{"formula": "PbSiPSb", "sg": "R3m", "xc": "rev-vdW-DF2", "conduction-band effective mass [m₀]": 0.31}
{"formula": "ZrO2", "sg": "P42/nmc", "case": "+2.4% biaxial (001) strain at constant perpendicular cell length", "xc": "rigid-ion Morse (force field)", "remark": "doubtful", "E_strain [meV atom⁻¹]": 29.20, "average in-plane stress (tensile positive) [GPa]": 16.72}
{"formula": "Hf2Co12P7", "sg": "P-6", "case": "NM calculation", "xc": "DFT-LDA", "remark": "doubtful: it includes the strain energy of another functional's geometry", "ΔE vs. the FM-initialized calculation [meV per Co atom]": 5.46}
{"formula": "SnGeSi2O8", "sg": "Cmm2", "xc": "DFT (PBEsol)", "formation enthalpy [eV/atom]": -2.2}
{"formula": "rutile TiO2", "sg": "P42/mnm", "case": "+0.75% biaxial strain in the (001) plane", "xc": "DFT (PBE)", "perpendicular strain ε_⊥ along the (001) normal [%]": -0.443}
{"formula": "LuInGa2O6", "sg": "P-3m1", "xc": "DFT (PBE)", "conduction-band effective mass [m₀]": 0.28}
{"formula": "W2MoSi6", "sg": "C222", "xc": "DFT (PBE)", "distance from silicon to the furthest atom in its first coordination sphere [angstrom]": 2.695}
{"formula": "BiRuO3", "sg": "R3c", "xc": "MACE-MPA-0 (machine-learned potential)", "compression modulus [GPa]": 123}